DFT-PBEsol run on MgIn2 (Cm), (010) slab, 6.7 Å thick film finished: work function = 3.8 eV
PET-OMAD-S (machine-learned potential) run on CaRu2Ga3 (Cmcm) (remark: without LO-TO splitting) finished: top optical phonon = 314 cm-1